Task: estimate the RPBE result for a P_Al substitutional defect at the Σ9 (221)[1-10] symmetric tilt GB in NiAl (CsCl type) (one solute atom per 0.74 nm²) (remark: not checked against measurements).
Answer: impurity segregation energy at the most favourable site with respect to a substitutional lattice site in bulk NiAl (negative = exothermic) -0.93 eV